Computed values

compound & system & theory & remark & result \\
\hline
gas-phase protolysis SiH(N(CH3)2)3 + HBr → SiBr(N(CH3)2)3 + H2 & - & PW6B95-D3(BJ)//ωB97X-D3(BJ) & - & H(products) − H(reactants) at 298 K -105.3 kJ/mol \\
gas-phase reaction Ru(EtCp)(dmpd) + Si(NH2)4 → Ru(EtCp)(NH2) + Si(NH2)3(CH(C(CH2)(CH3))2) & second reactant: a molecular model of an amino group; surface modeled: silicon nitride; dmpd: 2,4-dimethylpentadienyl & PBE0-D3(BJ)//ωB97X-D3(BJ) & not checked against measurements & H(products) − H(reactants) at 298 K 294.1 kJ/mol \\
gas-phase reaction Nb(NH$_2$)$_2$F$_3$ + NH$_3$ → Nb(NH$_2$)$_3$F$_2$ + HF & - & r2SCAN-D4//ωB97X-D3(BJ) & the same calculation in ωB97M-V missed its lab check on transition metals' reaction enthalpies & H(products) − H(reactants) at 298 K 92.1 kJ/mol \\
bimolecular gas-phase exchange TaI$_5$ + TiCl$_4$ → TaClI$_4$ + TiCl$_3$I & - & r2SCAN-D4//ωB97X-D3(BJ) & not checked against measurements & H(products) − H(reactants) at 298 K -9.6 kJ/mol \\
the gas-phase reaction Si(CH3)3(NHSi(CH3)3) + Si(NH2)(OSiH3)3 → Si(CH3)3(NH2) + Si(CH3)3(NHSi(OSiH3)3) & second reactant: a molecular model of an amino group on oxide; surface modeled: silicon oxynitride & PBE0-D3(BJ)//ωB97X-D3(BJ) & not checked against measurements & H(products) − H(reactants) at 298 K -7.1 kJ/mol \\
gas-phase oxidative-addition pathway from Ru(CO)$_4$ + GeH$_4$ to RuH(GeH$_3$)(CO)$_4$ & - & ωB97M-V//ωB97X-D3(BJ) & this method missed its lab check on transition metals' reaction enthalpies & H(products) − H(reactants) at 298 K -162.3 kJ/mol; reaction Gibbs energy Δ$_r$G at 100 °C and 1 bar -106.2 kJ/mol; reaction Gibbs energy Δ$_r$G at 200 °C and 1 bar -90.8 kJ/mol; reaction Gibbs energy Δ$_r$G at 300 °C and 1 bar -75.5 kJ/mol; reaction Gibbs energy Δ$_r$G at 400 °C and 1 bar -60.4 kJ/mol \\
gas-phase abstraction Ru(cod)(CO)3 + Cl → Ru(cyclo[CH2CH2CHCHCH2CHCHCH])(CO)3 + HCl & cod: 1,5-cyclooctadiene & r2SCAN-D4//ωB97X-D3(BJ) & the same calculation in ωB97M-V missed its lab check on transition metals' reaction enthalpies & H(products) − H(reactants) at 298 K -91.5 kJ/mol \\
gas-phase reaction Ta(OH)$_3$I$_2$ + H$_2$O → Ta(OH)$_4$I + HI & - & ωB97M-V//ωB97X-D3(BJ) & this method missed its lab check on transition metals' reaction enthalpies & H(products) − H(reactants) at 298 K -12.0 kJ/mol; reaction Gibbs energy Δ$_r$G at 100 °C and 1 bar -9.0 kJ/mol; reaction Gibbs energy Δ$_r$G at 200 °C and 1 bar -8.7 kJ/mol; reaction Gibbs energy Δ$_r$G at 300 °C and 1 bar -8.5 kJ/mol; reaction Gibbs energy Δ$_r$G at 400 °C and 1 bar -8.5 kJ/mol \\
gas-phase abstraction MoCp2Cl2 + H → MoCp2Cl + HCl & - & PBE0-D3(BJ)//ωB97X-D3(BJ) & the same calculation in ωB97M-V missed its lab check on transition metals' reaction enthalpies & H(products) − H(reactants) at 298 K -139.7 kJ/mol \\
Rh(C$_2$H$_4$)(acac) + GeH$_4$ → RhH(C$_2$H$_4$)(GeH$_3$)(acac) (gas phase, oxidative addition) & acac: acetylacetonate & r2SCAN-D4//ωB97X-D3(BJ) & the same calculation in ωB97M-V missed its lab check on transition metals' reaction enthalpies; the bond is only partly broken in the product & H(products) − H(reactants) at 298 K -162.6 kJ/mol \\
the gas-phase ligand exchange RuHCl(CO)3 + AlH3 → RuH2(CO)3 + AlH2Cl & - & PW6B95-D3(BJ)//ωB97X-D3(BJ) & not checked against measurements & H(products) − H(reactants) at 298 K -69.2 kJ/mol \\
the gas-phase protolysis RuF5 + (CH3)2NNH2 → Ru(CH3N(CH3)NH)F4 + HF & - & r2SCAN-D4//ωB97X-D3(BJ) & the same calculation in ωB97M-V missed its lab check on transition metals' reaction enthalpies; spin-contaminated; a ground state's spin is unsure & H(products) − H(reactants) at 298 K -158.5 kJ/mol \\
the gas-phase protolysis GeCl4 + (CH3)2NNH2 → GeCl3NHN(CH3)2 + HCl & - & CCSD(T)//ωB97X-D3(BJ) & - & H(products) − H(reactants) at 298 K 23.4 kJ/mol \\
the gas-phase silylation WO2Cl2 + SiH2Cl2 → WO2(SiHCl2)Cl + HCl & - & PBE0-D3(BJ)//ωB97X-D3(BJ) & not checked against measurements & H(products) − H(reactants) at 298 K 114.1 kJ/mol \\
gas-phase reaction between Zr(N(CH$_3$)$_2$)4 and BH$_3$ that forms ZrH(N(CH$_3$)$_2$)3 and BH$_2$N(CH$_3$)$_2$ & - & r2SCAN-D4//ωB97X-D3(BJ) & not checked against measurements & H(products) − H(reactants) at 298 K -74.9 kJ/mol \\
the gas-phase protolysis Hf(CH3O)2(NH2)2 + NH3 → Hf(CH3O)(NH2)3 + CH3OH & - & PBE0-D3(BJ)//ωB97X-D3(BJ) & the same calculation in ωB97M-V missed its lab check on transition metals' reaction enthalpies & H(products) − H(reactants) at 298 K 71.7 kJ/mol \\